First-principles data

formula & case & functional & remark & shortest bond length Ir-Ir [Å] & longest bond length Ir-Ir [Å] & bond length Ir-N (to the adsorbate) [Å] \\
\hline
clean Ir(111) & surface Ir atom (bonded to 9 Ir, and to N of the adsorbate; 0.1 Å above the adsorbate-free surface's top heavy atom; one of 3 alike) beside the adsorbed product of the step NMe2* → NMe* + CH3* (earlier: NMe2 is adsorbed alone), coverage 0.98 per nm² & r2SCAN+rVV10 & the product may have lower forms & 2.68 & 2.77 & 2.02 \\